compound; case; theory; remark; result
Mo(110)-(2×1)-O (θ = 1/2, 3-fold hollow sites); "O atom (bonded to C; O-C 1.14 Å; one of 3 alike) of intact adsorbed Mo(CO)6, coverage 0.89 per nm²"; RPBE ΔSCF on r²SCAN+rVV10 geometries; "not checked against measurements; at best metastable, as a reacted form is lower"; O 1s XPS chemical shift (work function of the adsorbate-free surface added) from O bound to C in gas-phase molybdenum hexacarbonyl -1.95 eV
α-quartz SiO2; vacant silicon site paired with substitutional phosphorus on the silicon site, charge -3, atom: O with 1 P at 1.46 Å, 1.5 Å from the defect; r²SCAN ΔSCF; "such values missed their lab check; an unsure alignment"; "O 1s binding energy shift with respect to the pristine bulk -3.66 eV; initial-state component of the oxygen 1s XPS chemical shift, referenced to the defect-free host -3.41 eV"
reduced-density amorphous InGaZnO4 (ρ = 5.24 g cm⁻³); "O atom (neighbours Zn at 2.06 Å (which has 3 O), In at 2.13 Å (5 O), In at 2.15 Å (6 O), In at 2.19 Å (5 O); 3.25 Å from the defect) at interstitial H (charge -1; as H on metal; nearest metals Zn at 1.6 Å, Zn at 1.7 Å, In at 3.3 Å, Zn at 3.4 Å and Zn at 3.4 Å)"; LAK ΔSCF on r²SCAN geometries; "not checked against measurements; a learned potential made the glass; usually not the lowest form at this charge; without the cell's charged background, about 0.2 eV higher per unit of positive charge"; O 1s core-level binding energy shift relative to the O average in the defect-free film -0.47 eV
model 2 of the SiO2/Si(110) interface; "O atom (bonded to 2 Si at 1.62 to 1.65 Å with an angle of 150°; 3.5 Å from the defect's centre; 0.1 Å into the amorphous SiO2 from the interface) at a Si dangling bond (backed by three Si, a centre of the Pb family) (charge 0; spin moment 1 μB; 1.2 Å into the Si from the interface) in a stack"; HSE06 ΔSCF; "atoms' shifts narrowly missed their lab check; one small model of the interface; the mean of any spin-split line"; change in the same atom's O 1s binding energy on introducing the defect 0.01 eV